DFT results

one Nb atom on a free-standing GaS monolayer missing one S atom from its upper face, at the top of the penetration barrier
functional: r²SCAN+rVV10
atom height above the monolayer mid-plane: -1.49 angstrom
Bader charge on the Nb atom: 1.17 e
atomic moment of niobium by Hirshfeld analysis: 0.56 μB
net spin magnetization: 1 μB
nearest-neighbor Nb–S distance: 2.29 angstrom
nearest-neighbor Nb–Ga distance: 2.37 angstrom

gaseous CoCl2(OH)⁺, rearranged, cation of: dichloro(hydroxo)cobalt
functional: ωB97M-V//ωB97X-D3(BJ)
ground-state spin multiplicity (2S + 1): 4

CH3NH2* → CH3NH* + H* on the Al-terminated Al3Ta(110) surface
functional: harmonic transition-state theory on RPBE//rev-vdW-DF2
log10 of the forward rate constant in s⁻¹ at 200 °C: 1.9
log10 of the forward rate constant in s⁻¹ at 300 °C: 3.9
log10 of the forward rate constant in s⁻¹ at 400 °C: 5.3
base-10 logarithm of the reactive sticking coefficient at 300 °C: -7.9

gas-phase DI process e⁻ + Co(CO)(NO)(PF3) → 2e⁻ + Co(NO)(PF3)⁺ + CO
functional: r²SCAN-D4//ωB97X-D3(BJ)
remark: not checked against measurements
thermochemical reaction threshold ΔE(0 K): 9.59 eV

near-interface V_N in a pseudomorphic Al0.25Ga0.75N/GaN(0001) heterostructure, Al0.25Ga0.75N side of interface 1, which is the Ga-polar (0001) face of GaN, 6.1 Å in, 1 Al + 3 Ga nearest neighbours
functional: HISS
remark: one site in one model; shallow levels aren't counted
equilibrium trap charge state with the Fermi level at E_v of GaN: 3 e
most stable defect charge when the Fermi energy is at the bottom of the GaN conduction band: -1 e

the gas-phase reaction BCl2(NiPr2) → BHCl2 + iPrN=CMe2
functional: CCSD(T)//PBE0-D3(BJ)
remark: not checked against measurements
reaction enthalpy at 298 K: 192.7 kJ mol⁻¹

Mo2N(001) slab (β phase, Mo/N termination) with MoO(NH)Cl3 adsorbed
functional: rev-vdW-DF2
net atoms-in-molecules (AIM) charge of the adsorbate: -1.64 e
ΔΦ_ads at an area of 1.08 nm² per adsorbate: 1.35 eV
maximum harmonic vibrational wavenumber of the adsorbate: 3388 cm-1

baddeleyite (ZrO2), complex of interstitial hydrogen and interstitial hydrogen, charge -1, spin 1/2, about C1 symmetry, nucleus: Zr with 7 O at 2.06 to 2.28 Å, 3.32 Å from the atom with the most spin
functional: DD-PBE0 on HSE06 geometries
remark: not checked against measurements; this charge is never the stable one
C_Q(⁹¹Zr): -21.7 MHz

diamond (C), substitutional selenium impurity, charge state 0, 1×10²⁰ defects per cm³
functional: r²SCAN + T-matrix and Boltzmann transport
remark: this method missed its lab check
mode-averaged phonon scattering rate at 4 THz due solely to defect-induced mass disorder: 1.9 ns⁻¹
mode-averaged phonon scattering rate at 6 THz due solely to defect-induced mass disorder: 18 ns⁻¹
mode-averaged phonon scattering rate at 8 THz due solely to defect-induced mass disorder: 200 ns⁻¹
mode-averaged phonon scattering rate at 12 THz due solely to defect-induced mass disorder: 200 ns⁻¹
mode-averaged phonon scattering rate at 16 THz due solely to defect-induced mass disorder: 71 ns⁻¹
mode-averaged phonon scattering rate at 24 THz due solely to defect-induced mass disorder: 75 ns⁻¹

wurtzite CdS (space group No. 186), interstitial copper, best-case growth conditions for incorporation, μ_Cu = 0 eV with the elemental standard state as zero
functional: r²SCAN+rVV10 with HSE06 band edges
remark: a lower state may be missing; the defect may not keep this charge in a larger cell; not checked against measurements
charge-state +2 formation energy (E_F at the VB maximum): 0.00 eV

hydroxylated tetragonal SrTiO3(001), SrO-ended, with 3.3 OH that bridge two Sr and 3.3 lattice OH per nm², etch step *Sr + *OH + HBr(g) → *Sr-Br + H2O(g) (HBr turning OH into H2O, with its Br going to Sr), cell area 1.21 nm²
functional: r²SCAN+rVV10
remark: not checked against measurements; no saddle was found; the surface is metastable, as it has a lower form
activation energy referenced to the starting configuration of the path: 0.00 eV
overall activation barrier including product desorption (maximum energy increase from any state to a subsequent one): 0.62 eV

clean Si(100)-p(2×2) with buckled dimers, O atom (in C5MoO5; bonded to C, and to Si of the surface) of reacted Mo(CO)6 (split into C5MoO5 (on Si) and CO (on Si)), at a coverage of 0.85/nm²
functional: HSE06 ΔSCF on r²SCAN+rVV10 geometries
remark: its lab check passed, but had no case like this; other products may be lower
O 1s XPS peak position on a binding-energy scale zeroed at the adsorbate-free surface's vacuum level and calibrated with one measured line: 538.59 eV

low-density amorphous InGaZnO4 (4.75 g/cm³), O atom (of a hydroxyl; neighbours Zn at 2.05 Å (which has 5 O), In at 2.21 Å (5 O), In at 2.37 Å (6 O); H at 0.981 Å; 0.98 Å from the defect) at interstitial H (charge +1; as a hydroxyl; nearest metals In at 2.6 Å, In at 2.6 Å, Zn at 2.8 Å, In at 2.8 Å and Zn at 3.0 Å), spectral broadening 1 eV, measured ZnO peak used as the energy calibration standard
functional: r²SCAN with half a core hole
remark: not checked against measurements; a learned potential made the glass
cross section at the 1st of 3 maxima in the O K-edge NEXAFS spectrum: 0.90 Mb
peak absorption cross section at the oxygen K edge (2nd peak out of 3): 1.25 Mb
O K-edge XANES peak cross-section (peak 3 of 3): 0.43 Mb

Ge-substituted NbSi2(10-12) (Si-terminated, one Si → Ge, site depth 0.4 Å)
functional: BEEF-vdW on rescaled rev-vdW-DF2 geometries
remark: the same calculation in rev-vdW-DF2 missed its lab check on pure metals
E_f(Ge_Si) with respect to solid Ge and Si: -0.21 eV
E_segr from a like site at 4.1 Å depth to this site (negative if exothermic): -0.70 eV

dissociation of [VO2Cl(H2O)3] into [VO2Cl(OH)]⁻, H⁺ and 2 H2O in water
functional: PBE0-D3(BJ)/SMD//B3LYP-D4 with 12 explicit outer waters
remark: the same calculation in ωB97M-V/SMD missed its lab check; the method's mean absolute error on like measurements is 2.2 log units
negative base-10 logarithm of the acid dissociation constant at 25 °C: -5.4

a regular Si-Si bond near the interface of SiO2 on Si(001) (model 2), 1.9 Å into the Si from interface 1, at a site bonded to 2 O + 2 Si
functional: hybrid DFT (HSE06)
remark: one site in one model
total spin magnetisation in charge state 0: 0.00 μB
shortest Si···Si separation across the vacancy, charge state 0: 2.44 angstrom